crystal, symmetry, functional, result
Bi2TeSCl2, "P3m1, #156", r2SCAN shifted to the HSE06 gap + spin-orbit coupling, real part of the refractive index at 589 nm with the electric field perpendicular to c 3.48; index of refraction for c-polarized light (589 nm) 2.99
C16H16N2O5Zn, P-1, r2SCAN+rVV10 shifted to the HSE06 gap, refractive index n at 48° from [010] (λ = 589 nm) 1.66; RI at 589 nm (vibration direction 34° from a) 1.72; refractive index at 24° from [001] at a wavelength of 589 nm 1.79
Cs3RbK2As2, "P3m1, #156", r2SCAN+rVV10 shifted to the HSE06 gap, real part of the refractive index at 589 nm with the electric field perpendicular to c 2.21; index of refraction for c-polarized light (589 nm) 2.83
TeO3, R-3c, r2SCAN shifted to the HSE06 gap, real part of the refractive index at 589 nm with the electric field perpendicular to c 2.13; index of refraction for c-polarized light (589 nm) 2.16
MgNi4CoO8, P-1, r2SCAN+U shifted to the HSE06 gap, refractive index at 56° from [001] at a wavelength of 589 nm 2.45; refractive index n at 44° from [010] (λ = 589 nm) 2.65; RI at 589 nm (vibration direction 9° from a) 2.83
C24H16Br4Cu2FeN8, "P-1, #2", r2SCAN+rVV10 shifted to the HSE06 gap, RI at 589 nm (vibration direction 22° from a) 1.79; refractive index n at 20° from [010] (λ = 589 nm) 2.02; refractive index at 27° from [001] at a wavelength of 589 nm 2.15
LiHAt, "C2/m, #12", r2SCAN shifted to the HSE06 gap + spin-orbit coupling, refractive index at 23° from [001] at a wavelength of 589 nm 1.89; real part of the refractive index for E ∥ b at 589 nm 1.92; RI at 589 nm (vibration direction 23° from a) 1.95
stillwellite-type strontium borophosphate, -, r2SCAN shifted to the HSE06 gap, real part of the refractive index at 589 nm with the electric field perpendicular to c 1.64; index of refraction for c-polarized light (589 nm) 1.66
Sr2GdRuO6, P21/c, r2SCAN shifted to the HSE06 gap, refractive index n at 589 nm for polarisation normal to (100) 2.36; refractive index at 19° from [001] at a wavelength of 589 nm 2.38; refractive index n at 19° from [010] (λ = 589 nm) 2.39
GaGeS, "R-3m, #166", r2SCAN+rVV10 shifted to the HSE06 gap, real part of the refractive index at 589 nm with the electric field perpendicular to c 3.13; index of refraction for c-polarized light (589 nm) 3.22
GdNi(SO4)(OH)3, Pnma, r2SCAN+U shifted to the HSE06 gap, RI at 589 nm (along a) 1.72; real part of the refractive index for E ∥ b at 589 nm 1.70; index of refraction for c-polarized light (589 nm) 1.71
NiSc2NpO8, "C2/m, #12", r2SCAN+U shifted to the HSE06 gap, RI at 589 nm (vibration direction 17° from a) 2.37; real part of the refractive index for E ∥ b at 589 nm 2.65; refractive index at 22° from [001] at a wavelength of 589 nm 2.65